Calculations on the reaction Rh(acac)(cod)* + O* → Rh(cyclo[CH2CH2CHCHCH2CHCHCH])(acac)* + OH* on Rh(111) precovered with 7.6 O per nm² (1.57 nm² cell, acac: acetylacetonate, cod: 1,5-cyclooctadiene) with r²SCAN+rVV10//rev-vdW-DF2 (remark: the same calculation in rev-vdW-DF2 missed its lab check on clean surfaces' barriers; the layer has a lower arrangement that the search missed; the layer rearranges into a higher form than its reference, and a lower one may exist; the search may have missed a lower arrangement of the layer; the slab's lower magnetic state isn't used; the clean surface's cell may differ in width; it binds differently on the clean surface) yield an energy of the transition state less that on the clean surface, both relative to the gas of 2.15 eV.
With optB88-vdW//rev-vdW-DF2, we obtain for the reaction SiH4* + F* → SiH3* + HF* on Si-terminated IrSi(011) (axes b < a < c) precovered with 5.1 F per nm² (1.57 nm² cell) (remark: the same calculation in rev-vdW-DF2 missed its lab check on clean surfaces' barriers; the barrier may be too high, as the path starts above the reactants' lowest state; DFT didn't follow the whole path; the clean surface's value is doubtful) an energy of the transition state less that on the clean surface, both relative to the gas of 0.42 eV.
Calculations on the formation of NO* and N* from N2O* on the Ir(111) slab with Cp preadsorbed at a surface density of 1.9 nm⁻² (A = 1.61 nm²) with RPBE//rev-vdW-DF2 (remark: the layer has a lower arrangement that the search missed; the barrier may be too high, as the path starts above the reactants' lowest state; counts from the reactant's rearranged layer; the top may be too high, as its layer is in a higher form than the reactant's; the clean surface's cell may differ in width) yield an energy of the transition state less that on the clean surface, both relative to the gas of -0.06 eV.
With rev-vdW-DF2, we obtain for H abstraction from CH3CH(CH3)OH* forming CH3C(CH3)OH* and H* on Ru(0001) functionalized with 2.5 acac per nm² (1.59 nm² cell, acac: acetylacetonate) (remark: this method missed its lab check on clean surfaces' barriers; the barrier may be too high, as the path starts above the reactants' lowest state; the clean surface's cell may differ in width) an energy of the transition state less that on the clean surface, both relative to the gas of 0.69 eV.